slab model of the tetragonal HfO2 (101) surface (P42/nmc, free-standing, 6 cation layers), indexed on a 3.6 × 3.6 × 5.2 Å cell, bare, doped with 1 La for Hf and 1 F for O per 45 Å² cell, dopants in the second cation layer
functional: r2SCAN+rVV10
remark: not checked against measurements; the doped film is only metastable
shortest distance from La to F: 3.18 Å
mean change in the bond vectors far from the dopants: 0.02 Å